Simulation summary

Formula & Space group & Case & Method & Remark & Result \\
\hline
gaseous SnF3Cl⁻ & - & doublet, anion of: chlorotrifluorotin & ωB97X-D3(BJ) & - & maximum F-Sn-F angle 99 ° \\
a free-standing (110) film of 6 cation layers cut from tetragonal (P42/nmc) ZrO2 & - & indexed on a 3.6 × 3.6 × 5.2 Å cell, with 3 H2O taken up on each face per 26 Å² cell & one-shot HSE06 on r2SCAN+rVV10 orbitals and geometries & the same calculation in r2SCAN+rVV10 missed its lab check & γ$_{surf}$ (mean of both faces, relative to the crystal and free H2O at 0 K) -0.36 J/m2; ΔE$_{ads}$ per H$_2$O vs. the bare slab (exothermic if negative) -1.183 eV \\
the gas-phase protolysis Ti(N(CH3)2)4 + HCl → Ti(N(CH3)2)3Cl + HN(CH3)2 & - & - & PW6B95-D3(BJ)//ωB97X-D3(BJ) & the same calculation in ωB97M-V missed its lab check on transition metals' reaction enthalpies & enthalpy change from reactants to products at 298 K -111.1 kJ mol⁻¹ \\
amorphous InGaZnO4 & - & O atom (bonded to 2 In and 1 Ga; 3.48 Å from the defect) at an O vacancy holding one H (charge +1; as H on metal; the missing O was bonded to 3 In and 1 Zn; nearest metals Zn at 1.9 Å, In at 2.0 Å, In at 2.4 Å, In at 2.4 Å and Ga at 3.5 Å) & r2SCAN & such values missed their lab check; a learned potential made the glass & C_Q (e²qQ/h) of ¹⁷O 6.10 MHz; η$_Q$ 0.34 \\
fluorosilicate glass (SiOF) with 7% F (modelled as Si36F8O68) & - & reaction Si-O + HF → Si-F + H-O of one molecule with one Si-O bond, lowest found in a search over such bonds & rev-vdW-DF2 on r2SCAN+rVV10 geometries & barely checked against measurements; the glass is a bond-switching model; probably about 0.2 eV too low, to judge by coupled cluster on molecules; the attacked bond doesn't fully break & transition state energy E$_{TS}$ (referenced to the free gas and pristine glass) 0.64 eV \\
Σ59 (7-13)[11-2] symmetric tilt grain boundary in diamond-cubic Si & - & - & r2SCAN & - & r$_{void}$,max (void center to nearest nucleus) 2.69 Å \\
amorphous Al2O3 & - & reaction Al-O + H2O → Al-OH + H-O of one molecule with one Al-O bond, at one 1.79 Å bond picked as typical, with the attacked Al bonded to 4 O, and the leaving O to 3 Al at angles of 125° and 134° to the bond & PBE0-D3(BJ) on r2SCAN+rVV10 geometries & a learned potential made the glass & calculated zone-center band gap of the bare supercell before adding the molecule 6.29 eV; calculated Γ-point band gap of the supercell in the pre-reaction complex 6.33 eV \\
polar orthorhombic (Pca2_1) ZrO$_2$, Gd on 6.25% of cation sites, Si on 3.12% of cation sites, compensating O vacancies on 1.56% of O sites & - & stress-free, one quasi-random Zr29Gd2SiO63 cell, single domain, axis 1 the long one and 3 along the polarization as counted from fluorite & r2SCAN & not checked against measurements & stress-form piezoelectric constant (e31) -0.66 C/m²; stress-form piezoelectric constant (e32) -1.10 C/m²; stress-form piezoelectric constant (e15) 0.07 C/m²; stress-form piezoelectric constant (e24) 0.87 C/m² \\
wurtzite GaN with Mg on 25% of the cation sites and Nb on 12.5% of the cation sites & - & stress-free, one quasi-random Ga30Mg12Nb6N48 cell, lowest unconstrained path found for polarization reversal in 48 formula units & r2SCAN & not checked against measurements & barrier height for polarization switching 74.2 meV per formula unit \\
H-transfer step from adsorbed C$_2$H$_4$ to the Ru(10$\bar{1}$1) surface, C$_2$H$_4$* → CH$_2$CH* + H* & - & - & rev-vdW-DF2 & this method missed its lab check & forward activation barrier from the adsorbed reactant 0.34 eV; apparent activation barrier, referenced to the gas-phase reactant -1.30 eV \\
amorphous ternary oxide containing indium and zinc in a mole ratio of 1 to 2 & - & Zn atom (bonded to 4 O at 1.97 to 2.07 Å), defect-free, quenched sample 1 & r2SCAN with semicore states & such values missed their lab check; a learned potential made the glass & C_Q(⁶⁷Zn) -17.7 MHz \\
aqueous cleavage of the Si-O bond of Si(OSiH3)2(CH3)-OSiH3 (a cluster model of a low-k organosilicate) by HF with acetic acid & - & 3 further explicit waters, etchant at 1 mol/L, its parts already together, associative path & ωB97M-V/SMD//B3LYP-D4 & this method missed its lab check & electronic energy of the product complex relative to the isolated reactants -42.9 kJ mol⁻¹ \\
atomic I adsorbed on Si-terminated MnP-type RhSi(011) (axes b < a < c) & - & - & optB88-vdW//rev-vdW-DF2 & the same calculation in rev-vdW-DF2 missed its lab check & E$_{ads}$ (negative if bound) -2.54 eV; formation energy relative to HI(g) and H$_2$(g) -1.47 eV \\
gas-phase dissociative ionization e⁻ + MoCpH(CO)3 → MoH(CO)3⁺ + Cp + 2 e⁻ & - & - & B2GP-PLYP-D3(BJ)//ωB97X-D3(BJ) & not checked against measurements & 0 K thermochemical limit for the reaction 12.59 eV \\
F-terminated β-Ga$_2$O$_3$(010) (11.6 F/nm²) & - & reaction Ga(N2H4)* + 3 F* → Ga vacancy + GaF3(N2H4)(g) at a top Ga atom (originally bonded to 3 F and 2 O), 1.37 nm² cell & ωB97M-V//r2SCAN+rVV10 & not checked against measurements; the surface is metastable, as it has a lower form & E$_{des}$ of the etch product 5.39 eV \\
tantalum mononitride & P$\bar{6}$m2 & Si interstitial migration & RPBE on r2SCAN geometries & not checked against measurements & barrier to migration parallel to the (001) plane 2.73 eV; upper bound on the barrier to 3D long-range migration, E$_m$ 4.50 eV; solution energy at the highest saddle point, relative to bulk Si 10.90 eV; true interstitial energy above the ground-state configuration on a host lattice site 1.59 eV; migration barrier for purely interstitial diffusion, without occupying a host lattice site 1.14 eV \\